Calculated properties

Meep, on r2SCAN with the gap of HSE06 predicts that Gd3Sb5O12 [I-43m] has a 193 nm extinction ratio as a wire-grid polarizer of 32.9 dB and a WGP transmittance at 193 nm of 29 %. Meep, on r2SCAN+U with the gap of HSE06 predicts that KCu2H3P2O8F2 [C2/m] has a 193 nm extinction ratio as a wire-grid polarizer of 3.1 dB and a WGP transmittance at 193 nm of 73 %. Meep, on r2SCAN+rVV10 gives RuIn2Sn2 [C2/m] a 193 nm extinction ratio as a wire-grid polarizer of 12.8 dB and a WGP transmittance at 193 nm of 30 %. Meep, on r2SCAN+D4 gives Sb4TeSe2 [R-3m] a 193 nm extinction ratio as a wire-grid polarizer of 9.2 dB and a WGP transmittance at 193 nm of 23 %. Meep, on r2SCAN gives the scandium bismuth oxide Sc2BiO [P4/nmm] a 193 nm extinction ratio as a wire-grid polarizer of 16.5 dB and a WGP transmittance at 193 nm of 28 %. Meep, on r2SCAN with the gap of HSE06 predicts that Hg3(AsO4)2 [P21/c] has a 193 nm extinction ratio as a wire-grid polarizer of 18.0 dB and a WGP transmittance at 193 nm of 39 %. Meep, on r2SCAN+U with the gap of VASP's G0W0 from r2SCAN predicts that CaNi(CO3)2 [R-3] (gap: G0W0, wavelength: 193, period: 100, width: 30, height: 150) has a 193 nm extinction ratio as a wire-grid polarizer of 4.9 dB and a WGP transmittance at 193 nm of 71 %. Meep, on r2SCAN gives C14 Laves phase DyMg2 a 193 nm extinction ratio as a wire-grid polarizer of 3.6 dB and a WGP transmittance at 193 nm of 25 %.